Q: What does r²SCAN-D4//ωB97X-D3(BJ) give for the gas-phase ligand exchange MoO2(acac)2 + BH3 → MoH(O)2(acac) + BH2OC(CH3)(CHC(CH3)(O)) (acac: acetylacetonate) (remark: not checked against measurements)?
A: The enthalpy of reaction at 298 K is -50.9 kJ/mol.

Q: What does PW6B95-D3(BJ)//ωB97X-D3(BJ) give for the protolytic elimination of HF from RhHF₅ + H₂ to form RhH₂F₄ in the gas phase (remark: the same calculation in ωB97M-V missed its lab check on transition metals' reaction enthalpies; a species has a lower, rearranged form; a species is a high-lying quartet, not what would really form)?
A: The enthalpy of reaction at 298 K is -77.4 kJ/mol.

Task: estimate the PW6B95-D3(BJ)//ωB97X-D3(BJ) result for the gas-phase oxidative addition Ru(CO)3 + HBr → RuHBr(CO)3 (remark: the same calculation in ωB97M-V missed its lab check on transition metals' reaction enthalpies).
Answer: enthalpy of reaction at 298 K -218.1 kJ/mol

Task: estimate the r²SCAN-D4//ωB97X-D3(BJ) result for the gas-phase protolysis Nb(N(CH3)2)5 + CH3CH(CH3)OH → Nb(CH3CH(CH3)O)(N(CH3)2)4 + HN(CH3)2 (remark: the same calculation in ωB97M-V missed its lab check on transition metals' reaction enthalpies).
Answer: enthalpy of reaction at 298 K -60.8 kJ/mol

Task: estimate the r²SCAN-D4//ωB97X-D3(BJ) result for the gas-phase oxidative addition RhH(PF3)3 + NH3 → RhH2(NH2)(PF3)3 (remark: the same calculation in ωB97M-V missed its lab check on transition metals' reaction enthalpies; a species has a lower, rearranged form; a species is a high-lying triplet, not what would really form).
Answer: enthalpy of reaction at 298 K 229.8 kJ/mol

Q: What does ωB97M-V//ωB97X-D3(BJ) give for the gas-phase protolysis ScBr2I + HI → ScBrI2 + HBr (remark: this method missed its lab check on transition metals' reaction enthalpies)?
A: The enthalpy of reaction at 298 K is 13.7 kJ/mol, the molar Gibbs energy change on reaction at 100 °C and a pressure of 1 bar is 14.2 kJ/mol, the molar Gibbs energy change on reaction at 200 °C and a pressure of 1 bar is 14.4 kJ/mol, the molar Gibbs energy change on reaction at 300 °C and a pressure of 1 bar is 14.6 kJ/mol and the molar Gibbs energy change on reaction at 400 °C and a pressure of 1 bar is 14.8 kJ/mol.

Task: estimate the PW6B95-D3(BJ)//ωB97X-D3(BJ) result for YCl₃ + (CH₃)₃CNH₂ → Y((CH₃)₃CNH)Cl₂ + HCl (protonolysis, gas phase) (remark: the same calculation in ωB97M-V missed its lab check on transition metals' reaction enthalpies).
Answer: enthalpy of reaction at 298 K 109.9 kJ/mol

Q: What does PW6B95-D3(BJ)//ωB97X-D3(BJ) give for the gas-phase protolysis NbH3Cp2 + CH3OH → NbH2(CH3O)Cp2 + H2 (remark: the same calculation in ωB97M-V missed its lab check on transition metals' reaction enthalpies)?
A: The enthalpy of reaction at 298 K is -5.6 kJ/mol.